monoclinic InGaZnO₄ (#10), complex of a vacant zinc site and a tin atom occupying a gallium lattice site, Ga and Zn ordered in rows, charge -1, atom: O with 2 Ga at 1.83 to 1.84 Å and 1 Zn at 2.12 Å, 2.1 Å from the defect
functional: PBEsol ΔSCF on r2SCAN geometries
remark: such values missed their lab check
core-level O 1s binding-energy shift (relative to the same site in the perfect crystal): -1.08 eV
core-level O 1s binding-energy shift (relative to the mean over O's sites in the perfect crystal): -0.82 eV